Calculated properties

With GGA-PBEsol, we obtain for Ru2N (R-3m) a volume per atom of 11 A^3/atom.
With SevenNet-0+D3(BJ) (machine-learned potential), we obtain for BiTiO3 (R-3) (remark: doubtful: it relaxed to a cell whose proportions differ from the given one's by over 8%; without LO-TO splitting) a highest Γ-point phonon frequency of 616 cm-1.
With GGA-PBEsol, we obtain for SrBaP4O12 (P2/m) (strained +0.75% in shear between [100] and [010]) an elastic strain energy of 0.142 meV per atom and a shear stress of 0.915 GPa.
With GGA-PBEsol, we obtain for KInP2S7 (C2) (remark: doubtful) a minimum first-shell coordination distance d_min of K of 3.327 Å.
Calculations on HgClI (P-4m2) (+3% shear strain between [100] and [001]) with PBEsol+D3 yield a theoretical electronic band gap of 0.7 eV.
Calculations on FeSi2 (P4/mmm) with GGA-PBE yield a density of states N(E) averaged over approximately EF ± 0.2 eV of 0.360 states/eV per atom.
Calculations on CoGe2 (Cmce) with RPBE yield a formation energy from the elements of -0.1 eV/atom.
Calculations on Co5NiSi3 (Amm2) with MACE-MPA-0 (machine-learned potential) (remark: without LO-TO splitting) yield a highest Γ-point phonon frequency of 446 cm-1.